Calculated properties

CrMn (space group Pm-3m) | DFT (PBE) | maximum local magnetic moment 0.60 μB | μ0M 0.21 T | Fermi-level spin polarization magnitude 21 %
monoclinic Cl6 Cr1 Cs1 W1 (space group #8) | hybrid DFT (HSE06) | maximum local magnetic moment 3.39 μB | μ0M 0.00 T
CsSi (space group Cmcm) | DFT (r2SCAN) | enthalpy of formation 0.01 eV per atom
monoclinic Al3 Cu7 Mg6 Si2 (space group #12) | DFT (r2SCAN) | mean atomic volume 14.8 Å^3/atom
monoclinic ordered Rb₀.₅Na₁.₅PdC₂ (space group #11) | r2SCAN+rVV10 | bulk modulus B 45 GPa
CdFeO3 (space group P-1) | r2SCAN+U | mean atomic volume 11.6 Å^3/atom
orthorhombic Co2 Pt1 (space group #63) | DFT (PBE) | magnetic moment per atom 1.31 μB/atom
FeNi3N (space group Pm-3m) | DFT (r2SCAN) | mean atomic volume 10.4 Å^3/atom
tetragonal Ga2 Ni1 Pt5 (space group #139) | DFT (r2SCAN) | G-modulus 94.4 GPa | Young's modulus (Y) 249 GPa
orthorhombic Hf1 Mn1 O5 Ti1 (space group #36) | DFT (PBE) | mass per unit volume 5.79 g/cm^3 | E_coh 6.66 eV per atom
tetragonal Ca1 H4 Rb2 (space group #139) | DFT (r2SCAN) | mass per unit volume 2.41 g/cm^3 | energy above the convex hull of competing phases 4 meV atom⁻¹ | E_coh 2.28 eV per atom
trigonal P2 S3 Se3 Ti1 (space group #147) | DFT (r2SCAN) | enthalpy of formation -0.60 eV per atom